| Crystal | System | Theory | Remark | Result |
|---|---|---|---|---|
| m-hafnium oxide | Nb-on-Hf substitution next to a Si-on-Hf substitution, charge -1, spin 1, about C1 symmetry, nucleus: Nb with 7 O at 2.10 to 2.31 Å, part of the defect and with the most spin | DFT-HSE06 | - | Voronoi spin population of the atom 1.471 electrons; Ns↑ − Ns↓ in the atom's PAW sphere 0.010 electrons; p-projected spin magnetization within the atom's PAW sphere 0.013 electrons; atomic d spin population ρd (PAW sphere) 1.394 electrons |
| 4H-silicon carbide | Al-on-Si substitution next to a Cl-on-C substitution, 4H polytype, charge +1, spin 1/2, on the hexagonal site of C and the hexagonal site of Si, about Cs symmetry, nucleus: Si with 4 C at 1.89 to 1.91 Å and 1 Si at 2.64 Å, 2.64 Å from the atom with the most spin | DFT-HSE06 | - | Voronoi spin population of the atom 0.053 electrons; p-projected spin magnetization within the atom's PAW sphere 0.001 electrons; atomic d spin population ρd (PAW sphere) 0.014 electrons |
| zircon-type ZrSiO4 | N-on-O substitution, charge +3, spin 1, about C1 symmetry, nucleus: Si with 4 O at 1.58 to 1.77 Å, 2.41 Å from the atom with the most spin | DFT-HSE06 | this charge is never the stable one; a lower, rearranged state exists | Voronoi spin population of the atom 0.019 electrons; Ns↑ − Ns↓ in the atom's PAW sphere 0.005 electrons; p-projected spin magnetization within the atom's PAW sphere 0.008 electrons; atomic d spin population ρd (PAW sphere) 0.005 electrons |
| bixbyite indium oxide | Hf-on-In substitution next to a Zn-on-In substitution, charge +1, spin 1/2, on the In site with 6 O at a mean 2.19 Å and the In site with 6 O at a mean 2.19 Å, about C1 symmetry, nucleus: Hf with 6 O at 2.04 to 2.20 Å, part of the defect, 5.07 Å from the atom with the most spin | PBEsol on HSE06 geometries | a lower, rearranged state exists | Voronoi spin population of the atom -0.001 electrons |